DFT results

Q: What does PBEsol on HSE06 geometries give for the Si–H complex (Si_In–H_i) in zinc-blende InP [F-43m, no. 216] (charge +1, spin 1/2, about C3v symmetry, nucleus: P with 1 H at 1.58 Å and 3 In at 2.55 Å, with the most spin) (remark: this charge is never the stable one; the isotropic part lacks core polarization; in a test radical the isotropic part was over 25% off the all-electron value)?
A: The A_iso(³¹P) is 300 MHz and the anisotropic part of the ³¹P hyperfine tensor, (A∥ − a_iso)/2 is 107 MHz.

Task: estimate the DD-PBE0 on HSE06 geometries result for Ga-site Hg (Hg_Ga) in 3C-GaP (charge 0, spin 1/2, about Cs symmetry, nucleus: P with 4 Ga at 2.36 to 2.37 Å, 3.76 Å from the atom with the most spin, mean of 2 alike) (remark: probably depends on the cell's size; sensitive to the k-mesh; the isotropic part lacks core polarization).
Answer: A_iso(³¹P) 12.6 MHz and anisotropic part of the ³¹P hyperfine tensor, (A∥ − a_iso)/2 16.3 MHz